* Nb₆CuAsP (No. 174): DFT-HSE06 (remark: doubtful: the cell and its end members may not have kept one structure) ΔE_mix vs. P-62m Nb₆CuP₂ and P-62m Nb₆CuAs₂ -26.09 meV/atom